Simulation summary

Calculations on the second transition state in the aqueous oxidation of the Si-H bond of SiH2(SiH3)-H (a cluster model of silicon) by H2O2 with HF (3 further explicit waters, etchant at 1 mol/L, its parts already together, multistep oxidation; at this point: H-O forms, Si-H breaks, O-O breaks and H transfer) with ωB97M-V/SMD//B3LYP-D4 yield a Si-H Wiberg bond order (bond to the leaving group) of 0.65, a q_IAO(central Si) of 0.65 e and a leaving-hydrogen IAO charge of -0.27 e. With PBEsol on r²SCAN+rVV10 geometries, we obtain for a ferroelectric o-phase (Pca21) Hf₀.₅Zr₀.₅O₂ (111) layer between two grounded Ru (0001) contacts (6 cation planes thick, ordered alloy, hcp Ru strained to fit the film, abrupt single-domain model, polarization counted from cubic fluorite, with Mg in place of all the outermost cations and 1 O removed for each outermost cation at its top interface, at the bottom electrode) (remark: the same calculation in r2SCAN+rVV10 missed its lab check; includes any change in the interface's bonding) a ferroelectric modulation of the electron barrier height (polarisation away from minus towards the electrode) of -0.23 eV. Calculations on Ta incorporated on the Hf sublattice adjacent to Ca incorporated on the Hf sublattice in monoclinic hafnium oxide (in its lowest form at each charge) with DFT (r2SCAN) (remark: not checked against measurements) yield a lowest principal elastic dipole moment at charge -1 and EF = Ev (positive sign: defect expands the lattice) of 2.3 eV, an elastic dipole P_mid (intermediate eigenvalue, positive for outward expansion of the crystal), charge -1, EF = VBM of 4.4 eV and a largest elastic dipole eigenvalue at charge -1, Fermi energy at the valence-band maximum (positive if the lattice expands) of 9.5 eV. Calculations on Al(iPr-amd)(C₂H₅) adsorbed on Al-terminated Ni₂Al₃(10-11) (iPr-amd: N,N'-diisopropylacetamidinate) with rev-vdW-DF2 yield a nearest-neighbor distance from adsorbate Al to surface Al of 2.54 Å, a shortest C–Al bond length between adsorbate and surface of 2.07 Å, a shortest N–Al bond length between adsorbate and surface of 2.03 Å, a longest Al-C bond length in the adsorbate of 2.52 Å, a maximum C-C bond length within the adsorbate of 1.54 Å and an intra-adsorbate Al–N bond length of 1.98 Å.